DFT results

pristine AlN(10-10), F atom (bonded to Al of the surface; the lower in binding energy of 2 such; one of 2 alike) of reacted hexafluorobutadiene (split into 3 × F (on Al) and C4F3 (on Al and N)), coverage 1.08 × 10¹⁴ cm⁻² / r2SCAN+rVV10 (remark: other products may be lower) / bond length F-Al (to the surface): 1.66 Å / height above the adsorbate-free surface's top heavy atom: 1.7 Å
pristine α-Al2O3(0001), F atom (bonded to Al of the surface) of intact adsorbed SF4, coverage 0.73 × 10¹⁴ cm⁻² / r2SCAN+rVV10 (remark: partly dissociated, with a bond stretched by over 18%; at best metastable, as a reacted form is lower) / bond length F-Al (to the surface): 1.78 Å / height above the adsorbate-free surface's top heavy atom: 2.0 Å